{"compound": "orthorhombic YbReB4", "space_group": "Cmmm, no. 65", "method": "r2SCAN", "net magnetization [μB/atom]": 0.03}
{"compound": "monoclinic Sr4CrSe5", "space_group": "P21/m, no. 11", "method": "r2SCAN+rVV10", "site magnetic moment (max.) [μB]": 3.39, "saturation magnetisation μ_0M_s [T]": 0.00, "energy change from FM to the most stable non-FM ordering [meV per magnetic atom]": -20.7}
{"compound": "tetragonal BeIn2S4", "space_group": "I-4, no. 82", "method": "r2SCAN", "cell volume per atom [Å3/atom]": 22.3}
{"compound": "orthorhombic NaYTc2O6", "space_group": "Pmc21, no. 26", "method": "r2SCAN", "net magnetization [μB/atom]": 0.00}